DFT results

formula  space group  method  result
monoclinic C8H12CdN6O4S2  No. 14  r²SCAN+rVV10  elastic stiffness C46 1.4 GPa
monoclinic ordered SrTe0.5Se0.25S0.25  No. 10  r²SCAN+rVV10  elastic stiffness C44 36.1 GPa; elastic stiffness C55 36.1 GPa; elastic stiffness C66 27.3 GPa; elastic stiffness C15 -10.5 GPa; elastic stiffness C25 10.5 GPa; elastic stiffness C35 0.0 GPa